First-principles data

Compound	Space group	Theory	Result
BiS7Sn4	No. 8	r2SCAN+rVV10	bandgap calculated with spin–orbit coupling (SOC) 0.00 eV
Ta2Nb4Mo	P-1	DFT-r2SCAN	electronic density of states at the Fermi level N(EF) 1.16 per eV per atom
BaCuGa4Pt2	No. 166	DFT-r2SCAN	mean net atomic charge of Ba from Bader analysis 1.22 e; mean net atomic charge of Pt from Bader analysis -1.32 e; mean net atomic charge of Cu from Bader analysis 0.09 e; mean net atomic charge of Ga from Bader analysis 0.33 e
TaCoNiGa	F-43m	DFT-r2SCAN	reflectance at 450 nm 46 %; reflectance at 550 nm 42 %; reflectance at 633 nm 45 %; reflectance at 650 nm 46 %